DFT results

According to DFT (PBEsol), monoclinic Si3CGe2 (Cm, no. 8) has an energy of formation of 0.3 eV/atom.

According to r2SCAN meta-GGA, TaZrN (P4/nmm) has a theoretical band gap of 0.0 eV.